Calculated properties

Zr3NiCu2Al3 (space group P31m); r²SCAN+SOC; mean density of states in a window of roughly ±0.4 eV centred on EF: 0.520 states/eV per atom
Mo6IrPt (space group Pm-3); r²SCAN; mean density of states in a window of roughly ±0.4 eV centred on EF: 1.048 states/eV per atom
Zr₂PdGa (space group No. 123); LDA+SOC; mean density of states in a window of roughly ±0.4 eV centred on EF: 0.781 states/eV per atom
HfZrSe₂Te₂ (space group No. 6), neutral V_{Te} (site 1 of 4), supercell of 24 atoms; r²SCAN+D3(BJ); mean density of states in a window of roughly ±0.4 eV centred on EF: 0.344 states/eV per atom
Ba₂Sr₃In₅Sn (space group No. 187), neutral In_{Sr} (5-fold site), supercell of 33 atoms; HSE06; mean density of states in a window of roughly ±0.4 eV centred on EF: 0.375 states/eV per atom
La₂Pt₄AlGe₃ (space group No. 115), neutral V_{Pt} (site 2 of 3), supercell of 30 atoms; HSEsol (remark: doubtful: the cell may not be fully relaxed); mean density of states in a window of roughly ±0.4 eV centred on EF: 0.435 states/eV per atom
Y₁₂Ni₆Sn (space group No. 204), Pd_{Ni}, 1-in-12 replacement; HSE06; mean density of states in a window of roughly ±0.4 eV centred on EF: 0.638 states/eV per atom
Hf₃Ti₂C₂N₃ (space group No. 44); BEEF-vdW; mean density of states in a window of roughly ±0.4 eV centred on EF: 0.313 states/eV per atom
AuAl (space group No. 62), Fe_{Au}, 6.25% Fe substitution; PBEsol; mean density of states in a window of roughly ±0.4 eV centred on EF: 0.265 states/eV per atom; DOS spin polarization near EF: -13.04 %; maximum atom-resolved spin moment: 1.260 μB
Pt₅Cu (space group No. 123), neutral Cᵢ, supercell of 24 atoms; PBEsol; mean density of states in a window of roughly ±0.4 eV centred on EF: 1.150 states/eV per atom
Mg2AuSn (space group P4/mmm); r²SCAN; mean density of states in a window of roughly ±0.4 eV centred on EF: 0.306 states/eV per atom
Ag₃BiSe₄ (space group No. 121), Mg_{Ag} (site 1 of 2), 1-in-12 replacement; r²SCAN; mean density of states in a window of roughly ±0.4 eV centred on EF: 0.528 states/eV per atom